Computed values

formula; system; functional; remark; result
Si3H8 adsorbed on Si-terminated PtSi(011) (axes b < a < c) with 15.8 Si per nm² adsorbed beforehand; lateral cell area: 1.58 nm²; rev-vdW-DF2; the search may have missed a lower arrangement of the layer; "r_max(Si–H), adsorbate-internal bonds 1.50 angstrom; Si–Si bond distance in the adsorbate 2.35 angstrom"
Si2H6 adsorbed on the (211) face of iridium with an existing adlayer of 1.6 acac/nm²; 1.82 nm² cell, acac: acetylacetonate; rev-vdW-DF2; "it may split as it lands; the layer has a lower arrangement that the search missed"; "r_max(Si–H), adsorbate-internal bonds 1.50 angstrom; Si–Si bond distance in the adsorbate 2.35 angstrom"
Si3H8 on Si-terminated tetragonal WSi2(112) in the presence of preadsorbed fluorine (14.5 × 10¹⁴ atoms/cm²); lateral cell area: 1.24 nm²; rev-vdW-DF2; "the surface itself rearranges; the layer rearranges into a lower form than its reference; the layer has a lower arrangement that the search missed; may include a further rebuilding of the surface"; "r_max(Si–H), adsorbate-internal bonds 1.50 angstrom; d_max(Si-Si) within the adsorbate 2.36 angstrom"